Computed values

Q: What does HSE06 hybrid DFT give for an AlCoMnB₂(0 1 0) slab [Amm2] (5.8 Å film)?
A: The electron work function is 4.86 eV.

Task: estimate the HSE12s result for an Al₂AgSrSi(0 1 0) slab [Imm2] (4.4 Å film).
Answer: near-Fermi-level density of states (DOS, window half-width ≈ 0.2 eV) 0.204 states/eV per atom

Task: estimate the DFT (PBEsol) result for TaCuLi₂Te₄ [P4̄2m] (remark: doubtful).
Answer: harmonic mean of the directional hole effective masses 0.760 mₑ

Q: What does SevenNet-0 (machine-learned potential) give for a HfSbTe(1 0 0) slab [Immm] (9.6 Å film)?
A: The surface energy γ is 0.93 J/m2.

Q: What does rev-vdW-DF2 give for Sn_Se in tiemannite (HgSe) (25% Sn) (remark: doubtful)?
A: The M_tot per cell is 0.461 μ_B and the maximum atom-resolved spin moment is 0.117 μ_B.

Q: What does r2SCAN meta-GGA give for a GaZn₃La₄(112̄0) slab [R3̄m] (7.8 Å film)?
A: The near-Fermi-level density of states (DOS, window half-width ≈ 0.2 eV) is 0.744 states/eV per atom.

Task: estimate the BEEF-vdW result for a neutral B vacancy (site 2 of 4) in FeNi5B6 [Amm2] (36-atom cell).
Answer: near-Fermi-level density of states (DOS, window half-width ≈ 0.4 eV) 0.403 states/eV per atom, spin polarization near E_F -7.80 %, M_tot per cell 3.053 μ_B and maximum atom-resolved spin moment 1.073 μ_B

Q: What does DFT (PBEsol) give for VCsCl₆ [C2/m]?
A: The formation energy is -1.33 eV/atom.

Q: What does mBEEF give for a CdAs₂(1 1 0) slab [Pna2₁] (9.9 Å film) (remark: doubtful: it includes the strain energy of another functional's geometry)?
A: The surface energy γ is 0.38 J/m2.

Q: What does OFR2 give for V_Al× (site 3 of 3) in Al₃InP₃As [Pmm2] (32-atom cell) (remark: doubtful: the moment doesn't fit the electron count, so bands are partly filled on this k-mesh)?
A: The M_tot per cell is 1.666 μ_B and the maximum atom-resolved spin moment is 0.268 μ_B.

Q: What does r2SCAN meta-GGA give for P substituting for Ge (site 2 of 8) in Sn7SiGe8 [P1] (1 in 16)?
A: The unit-cell parameter a is 4.295 Å, the b lattice parameter is 7.408 Å, the lattice constant c is 14.60 Å, the average distance from the impurity site to the 4 nearest atoms is 2.622 Å and the per-atom volume change ΔV/V_0 is -0.122 %.

Q: What does SevenNet-l3i5 (machine-learned potential) give for V_Fe× in NiPtFe₂ [I4/mmm] (32-atom cell, from the pure elements)?
A: The formation enthalpy is 1.13 eV.

Q: What does r2SCAN meta-GGA give for SrRu2GeP [I4mm]?
A: The unit-cell parameter a is 4.168 Å and the lattice constant c is 10.63 Å.

Q: What does HSE06 hybrid DFT give for Sb_P in AlGa₂N₂P [P6₃mc] (1 in 6)?
A: The substitutional energy is 2.80 eV.

Task: estimate the DFT-LDA result for a HgCaO₂(112̄0) slab [R3̄m] (7.1 Å film).
Answer: E_vac − E_CBM 2.54 eV

Task: estimate the PET-OMat-S (machine-learned potential) result for V_Hg× (next to 3 S and 1 Se) in ordered HgS₀.₅Se₀.₅ [P3m1] (36-atom cell, from the pure elements).
Answer: formation enthalpy 1.81 eV